crystal, space group, case, theory, remark, result
gas-phase reaction Ru(EtCp)Et(CO)2 → RuEt(CO)2 + EtCp, -, -, a collision-limit estimate on ωB97M(2)//PBE0-D3(BJ), not checked against measurements; far from the other functionals, log10 of an upper bound on the high-pressure rate constant in s⁻¹ (200 °C) -24.5; log10 of an upper bound on the high-pressure rate constant in s⁻¹ (300 °C) -16.5; log10 of an upper bound on the high-pressure rate constant in s⁻¹ (400 °C) -10.9
the aqueous reaction NH2OH + Si(OH)4 → Si(OH)3(ONH2) + H2O, -, "undissociated molecules at 1 mol/L in pure water, no explicit solvent", DLPNO-CCSD(T)/CBS//B3LYP-D4 plus ωB97M-V/SMD solvation, checked against only a few measurements, Gibbs energy of reaction at 25 °C 12.8 kJ/mol
lone Ir atom on a substrate-free pristine 1T-HfSe2 single layer, -, -, r2SCAN+rVV10, this method missed its lab check, "binding energy (at its deepest site, against the free atom, positive if bound) 4.88 eV; energy relative to the free atom (at the transition state for passing through) -3.79 eV; energy relative to bulk Ir (at its deepest site) 2.70 eV; energy relative to bulk Ir (at the transition state for passing through) 3.80 eV"
"Ga,Nb-codoped polar orthorhombic ZrO2 (Pca2₁) with 3.12% Ga and 3.12% Nb on the cation sites", -, "stress-free, Zr30GaNbO64 SQS supercell, one configuration", r2SCAN+rVV10, -, volume per cation site 33.75 Å³; mean polar displacement of the anions from their fluorite sites 0.274 Å
gas-phase dissociation SiMe3(NHMe)⁺ → SiMe3 + NHMe⁺ (rearranged), -, -, ωB97M-V//ωB97X-D3(BJ), not checked against measurements, dissociation energy at 0 K 2.33 eV
amorphous SiO2 with 4.1 OH per 100 Å² of surface, -, "tricarbonyl(trimethylenemethane)ruthenium adsorbed on a full inhibitor layer of butyl(dimethylamino)dimethylsilane (bound by SiMe2(nBu)(NMe2) + H* → SiC6H15* + C2H7N; 2.1 per nm²), less one molecule per cell,, 10 Pa gas pressure, 1.45 nm² cell", transition-state theory on rev-vdW-DF2//r2SCAN+rVV10, not checked against measurements; one patch of a glass that a learned potential made; the slab has a lower form; with estimated vibrations, "log10 of the equilibrium fractional coverage by the intact molecule, ignoring reactions (250 °C) -9.0"
alpha-silicon nitride, #159, "Br on the N site (Br_N), 6c Wyckoff site, 3 Si neighbors, mean distance 1.73 Å", DD-RSH-CAM, a further charge may be stable; the carriers may be the host's own; a charge may not be stable, lowest stable charge -4 e
4H-silicon carbide, -, "P on the Si site complexed with a Si monovacancy (P_Si–V_Si), 4H polytype, charge -2, spin 1/2, on the hexagonal site of Si and the quasi-cubic site of Si, about C1 symmetry, nucleus: C with 3 Si at 1.78 to 1.79 Å, 3.38 Å from the atom with the most spin", r2SCAN on HSE06 geometries, -, net spin on the atom (in its Voronoi cell) 0.142 electrons
gadolinium-doped wurtzite Al0.67Sc0.33N (12.5% of cation sites), -, "single-domain, fully relaxed Al26Sc16Gd6N48 supercell, one special quasi-random structure", r2SCAN+rVV10, not checked against measurements, "piezoelectric constant e33 2.62 C/m²; piezoelectric constant e31 -0.77 C/m²; piezoelectric constant e15 -0.27 C/m²; piezoelectric constant e31,f of a clamped film -2.52 C/m²"
monoclinic hafnium dioxide, #14, "Li on the Hf site (Li_Hf), charge -3, atom: O with 2 Hf at 1.96 to 2.03 Å and 1 Li at 2.01 Å, 2.0 Å from the defect", PBEsol ΔSCF on r2SCAN geometries, such values missed their lab check, core-level O 1s binding-energy shift (relative to the same site in the perfect crystal) -1.32 eV; core-level O 1s binding-energy shift (relative to the mean over O's sites in the perfect crystal) -1.56 eV
amorphous Al2O3 with 7.2 OH per 100 Å² of surface, -, "reaction [C2H2N3]H* + MoCl5 → [C2H2N3]MoCl4* + HCl at a full inhibitor layer of 1,2,4-triazole (bound by triazole + OH* → C2H2N3* + H2O; 2.7 per nm²), less one molecule per cell,, 10 Pa gas pressure, 1.11 nm² cell", transition-state theory on rev-vdW-DF2//r2SCAN+rVV10, not checked against measurements; an unconfirmed saddle; one patch of a glass that a learned potential made; the slab has a lower form; with estimated vibrations, "log10 of the net rate per site in s⁻¹, ignoring competing reactions (250 °C) -15.6; log10 of the net rate per site in s⁻¹, ignoring competing reactions (400 °C) -11.6; log10 of the net rate per site in s⁻¹, ignoring competing reactions (550 °C) -9.7"
"lutetium and tantalum co-doped tetragonal-phase ZrO2 (P42/nmc), at 12.5% and 12.5% of cation sites, respectively", -, "stress-free, Zr24Lu4Ta4O64 SQS supercell, one configuration", LDA, not checked against measurements, mean optical permittivity 5.51